Calculated properties

We ran SCAN+rVV10 on Li₄H₁₆As₃PC₄O₁₂ in No. 1 (remark: doubtful: it includes the strain energy of another functional's geometry) and found that its LiH₄PCO₃–LiH₄AsCO₃ mixing energy (P21/c endmembers as reference) is 0.511 meV per atom.